Calculated properties

Calculations on the (100) surface of La8Ta6WSiO32 [P1] with r2SCAN yield a surface energy per unit area of 0.84 J m-2.
Calculations on Mo3Sn intermetallic [#129] with r2SCAN yield a ρ_calc of 9.33 g/cm3, a cohesive energy of 4.89 eV/atom and a density of states at the Fermi level of 0.708 per eV per atom.
With LDA, we obtain for Ho3Ni6Ge2 (holmium nickel germanide) [#229] (compare: mixture) (remark: 4f levels left out) a volume in the local-density approximation of 14.43 Å³ per atom and a formation energy in the local density approximation of -0.662 eV/atom.
Calculations on Sr24W8PN31 [#8] with r2SCANh yield a mean atomic volume of 19.7 Å³ per atom.
Calculations on ScTiAl4 intermetallic [#216] with r2SCAN yield a modulus of elasticity in shear of 87 GPa and a modulus of elasticity of 204 GPa.
With r2SCAN, we obtain for Sc6Nb3C8 [P-31m] a bulk elastic modulus of 184 GPa.
Calculations on AgPaO3 (silver protactinium oxide) [#167] with r2SCAN yield a bulk elastic modulus of 149 GPa.
With r2SCAN+rVV10, we obtain for a (0001) slab of K3H(CO3) [#167] a surface energy per unit area of 0.37 J m-2.
With r2SCAN+rVV10, we obtain for a (001) slab of BaSrC3 (barium strontium carbide) [#2] a surface energy per unit area of 0.81 J m-2.
Calculations on Au2Hg intermetallic [#63] with r2SCAN+D4 yield a magnetic moment per atom of 0.00 μ_B/atom.
Calculations on 2H-NaTaS2(0001) with r2SCAN yield an ionization energy of 2.04 eV.
With r2SCAN, we obtain for interstitial O in Nb5NiGe3 [P63/mcm] an O binding energy (one added atom) of 2.11 eV, a ΔV_rel(O_i) of 8.5 Å³ and a ΔM_tot of the cell on adding one O atom of -1.7 μB.
With r2SCAN, we obtain for SrLaZnNbO6(101) [#4] a surface energy per unit area of 1.17 J m-2.
With r2SCAN, we obtain for Cs2Cd3S4 (cesium cadmium sulfide) [#72] a formation energy from the elements of -1.06 eV/atom.
Calculations on Ca4IrSn12 intermetallic [#229] with r2SCAN yield a calculated bandgap energy of 0.00 eV.
With r2SCAN, we obtain for Ba7Zr8O24 (barium zirconium oxide) [#221] (remark: the magnetic order is undecided) a magnetic moment per atom of 0.05 μ_B/atom.
Calculations on BeCN2 [#119] with r2SCAN yield a ρ_calc of 2.15 g/cm3, an energy relative to competing phases of 57 meV atom⁻¹ and a cohesive energy of 5.79 eV/atom.
Calculations on KZnN (potassium zinc nitride) [#139] with r2SCAN+rVV10 yield a magnetic moment per atom of 0.00 μ_B/atom.
With r2SCAN+rVV10, we obtain for RbGaSe3 [R-3] a magnetic moment per atom of 0.00 μ_B/atom.
With r2SCAN+rVV10, we obtain for In6Al6SbAs11 [#17] a formation energy from the elements of -0.45 eV/atom.
With HSE06, we obtain for KNbO3 (potassium niobium oxide) [#160] a calculated bandgap energy of 4.00 eV.
With r2SCAN+rVV10, we obtain for HgMo2Te4 (mercury molybdenum telluride) [#164] a modulus of elasticity in shear of 20 GPa and a modulus of elasticity of 50 GPa.
With r2SCAN, we obtain for Sr2HfGeO6 [#87] a ρ_calc of 7.05 g/cm3, an energy relative to competing phases of 7 meV atom⁻¹ and a cohesive energy of 6.17 eV/atom.
With r2SCAN+rVV10, we obtain for LiMoIn26P26 (lithium molybdenum indium phosphide) [#160] a magnetic moment per atom of 0.00 μ_B/atom.